First-principles data

[r2SCAN meta-GGA] Al4In3As7 (Cm), silicon atom occupying an arsenic lattice site (Si_As) (site 1 of 7), 1/21 substitution: lattice parameter a = 7.177 Å, lattice constant b = 4.143 Å, unit-cell parameter c = 23.84 Å, mean distance between the dopant and its 4 nearest neighbours = 2.457 Å, lattice volume change on a per-atom basis = 0.093 %
[r2SCAN meta-GGA] ZnHgSTe (P-4m2): lattice parameter a = 4.235 Å, unit-cell parameter c = 12.07 Å
[DFT (PBEsol)] Zn3HgCdSe5 (Cm): lattice parameter a = 7.107 Å, lattice constant b = 4.113 Å, unit-cell parameter c = 17.11 Å, mass per unit volume = 6.059 g/cm³, average nearest-neighbour interatomic distance = 2.493 Å, mean Zn–neighbor distance (4 nearest neighbors) = 2.474 Å
[r2SCAN meta-GGA] SnHgCu2Se3Te (Cm): lattice parameter a = 8.441 Å, lattice constant b = 8.427 Å, unit-cell parameter c = 7.187 Å
[r2SCAN meta-GGA] AuHgS (C2/m): lattice parameter a = 6.461 Å, lattice constant b = 7.012 Å, unit-cell parameter c = 7.309 Å, mass per unit volume = 9.529 g/cm³, average nearest-neighbour interatomic distance = 2.363 Å, ∠(a, c) of the conventional cell = 115.3 degrees
[r2SCAN meta-GGA] Pt3Sc2Ca (P4/mmm), cadmium atom occupying a calcium lattice site (Cd_Ca), 1/4 substitution: lattice parameter a = 3.272 Å, unit-cell parameter c = 10.36 Å, mean distance between the dopant and its 14 nearest neighbours = 3.170 Å, lattice volume change on a per-atom basis = -1.557 %
[DFT (PBEsol)] hexagonal-diamond germanium (P63/mmc), substitutional carbon (C_Ge), 1/48 substitution: lattice parameter a = 3.966 Å, unit-cell parameter c = 6.541 Å, mean distance between the dopant and its 4 nearest neighbours = 2.078 Å, lattice volume change on a per-atom basis = -2.624 %
[r2SCAN+rVV10] GeBiTe3 (P21/m): lattice parameter a = 7.209 Å, lattice constant b = 4.195 Å, unit-cell parameter c = 10.42 Å, ∠(a, c) of the conventional cell = 99.25 degrees
[r2SCAN meta-GGA] YRhBi2 (C2/m), Au substituting for Rh, 1 in 8 (remark: doubtful: the cells may differ in a second way, such as a distortion that only some of them made, so their differences needn't come from the stated change): lattice parameter a = 6.526 Å, lattice constant b = 6.737 Å, unit-cell parameter c = 9.718 Å, mean distance between the dopant and its 12 nearest neighbours = 3.134 Å, lattice volume change on a per-atom basis = 2.206 %
[r2SCAN meta-GGA] Ga3Zn4Ba2Ge (C222): lattice parameter a = 6.342 Å, lattice constant b = 6.344 Å, unit-cell parameter c = 10.90 Å
[r2SCAN meta-GGA] ordered Ge0.75Si0.25 (P3), antimony atom occupying a silicon lattice site (Sb_Si) (site 1 of 3), dopant: Sb, 11.1%: lattice parameter a = 6.886 Å, unit-cell parameter c = 6.573 Å, mean distance between the dopant and its 4 nearest neighbours = 2.614 Å, lattice volume change on a per-atom basis = 2.081 %
[r2SCAN meta-GGA] ZrHf2C2N (P3m1), niobium atom occupying a hafnium lattice site (Nb_Hf) (next to 3 C and 3 N), 1/8 substitution: lattice parameter a = 3.264 Å, unit-cell parameter c = 7.993 Å, mean distance between the dopant and its 6 nearest neighbours = 2.274 Å, lattice volume change on a per-atom basis = -0.797 %
[r2SCAN meta-GGA] Rh6SrGe3Si (P-6m2): lattice parameter a = 7.157 Å, unit-cell parameter c = 3.827 Å
[r2SCAN+rVV10] CuMnO2F2 (Cmmm): lattice parameter a = 6.014 Å, lattice constant b = 7.561 Å, unit-cell parameter c = 2.928 Å, mass per unit volume = 4.701 g/cm³, average nearest-neighbour interatomic distance = 1.874 Å, mean Cu–neighbor distance (4 nearest neighbors) = 1.875 Å
[r2SCAN meta-GGA] Ti3Hf4N7 (R3m), oxygen atom occupying a nitrogen lattice site (O_N) (site 7 of 7), dopant: O, 4.76%: lattice parameter a = 3.128 Å, unit-cell parameter c = 53.35 Å, mean distance between the dopant and its 6 nearest neighbours = 2.305 Å, lattice volume change on a per-atom basis = 0.189 %
[DFT (PBEsol)] FeLiN (Pmn21): lattice parameter a = 2.847 Å, lattice constant b = 4.611 Å, unit-cell parameter c = 4.259 Å, mass per unit volume = 4.563 g/cm³, average nearest-neighbour interatomic distance = 1.864 Å, minimum nearest-neighbour distance = 1.797 Å
[r2SCAN meta-GGA] MgCu2O3 (Pmmn), Li substituting for Cu, 1 in 16: lattice parameter a = 4.013 Å, lattice constant b = 9.315 Å, unit-cell parameter c = 3.172 Å, mean distance between the dopant and its 4 nearest neighbours = 2.042 Å, lattice volume change on a per-atom basis = -0.781 %
[r2SCAN meta-GGA] Al3PtLa2 (R-3m): lattice parameter a = 5.673 Å, unit-cell parameter c = 13.66 Å
[r2SCAN meta-GGA] In2Al4As3Sb3 (P3m1), Bi substituting for Sb (site 3 of 3), 1 in 12: lattice parameter a = 4.290 Å, unit-cell parameter c = 21.09 Å, mean distance between the dopant and its 4 nearest neighbours = 2.767 Å, lattice volume change on a per-atom basis = 0.357 %
[r2SCAN meta-GGA] CuPt3Ca2As4 (C222), lead atom occupying an arsenic lattice site (Pb_As) (site 2 of 3), 1/12 substitution: lattice parameter a = 6.066 Å, lattice constant b = 6.066 Å, unit-cell parameter c = 10.48 Å, mean distance between the dopant and its 4 nearest neighbours = 2.737 Å, lattice volume change on a per-atom basis = 1.852 %
[r2SCAN meta-GGA] Ga6P4AsSb (P3m1), tellurium atom occupying a phosphorus lattice site (Te_P) (site 4 of 4), 1/16 substitution: lattice parameter a = 4.003 Å, unit-cell parameter c = 19.44 Å, mean distance between the dopant and its 4 nearest neighbours = 2.681 Å, lattice volume change on a per-atom basis = 2.257 %
[DFT (PBEsol)] trirutile magnesium tantalate, gold atom occupying a tantalum lattice site (Au_Ta), 1/8 substitution: lattice parameter a = 4.717 Å, unit-cell parameter c = 9.199 Å, lattice volume change on a per-atom basis = -0.275 %
[r2SCAN meta-GGA] In3NPAs (Cm), sulfur atom occupying a phosphorus lattice site (S_P) (site 1 of 2), 1/6 substitution: lattice parameter a = 13.21 Å, lattice constant b = 4.023 Å, unit-cell parameter c = 11.29 Å, mean distance between the dopant and its 4 nearest neighbours = 2.609 Å, lattice volume change on a per-atom basis = 0.704 %
[DFT (PBEsol)] Ni3Ti-type Pt3Ti: lattice parameter a = 5.520 Å, unit-cell parameter c = 8.990 Å; vs measured: a = 5.52, c = 9.029 Å (D0_24, Ni3Ti type)